{"compound": "ScTaPb2", "space_group": "Amm2", "method": "GGA-PBEsol", "density [g/cm³]": 11.96, "mean distance to the nearest neighbour [Å]": 2.942, "lattice constant a [Å]": 8.686, "lattice constant b [Å]": 3.964, "lattice constant c [Å]": 5.164, "mean distance from the Pb site to its 9 nearest neighbours [Å]": 3.101}
{"compound": "trigonal GaAl2PAs2", "space_group": "P3m1, trigonal", "system": "biaxially strained by +2% in the (0001) plane", "method": "GFN1-xTB (tight binding)", "volume [Å³ per atom]": 22.7}
{"compound": "orthorhombic CsGeI2Br", "space_group": "Pmmm, orthorhombic", "method": "PW91", "theoretical smallest direct gap [eV]": 1.876}
{"compound": "rhombohedral GeSn3C4", "space_group": "R3m, rhombohedral", "method": "optB88-vdW", "density of states within about 0.2 eV of the Fermi level [states/eV per atom]": 0.180}